hafnium diselenide, 2D slab by DFT-LDA → electron affinity 5.19 eV
NiZrSi(001) slab (P4/nmm), 6.3 Å thick layer by PET-OMat-S (machine-learned potential) → surface energy 1.46 J/m2
Tl$_2$SeBr$_6$(101) slab (I4/m), 5.9 Å thick layer by r²SCAN → ionization energy 6.96 eV
PtK$_2$I$_4$ (P4/mmm) by TPSS (remark: doubtful: it includes the strain energy of another functional's geometry) → formation energy -0.97 eV/atom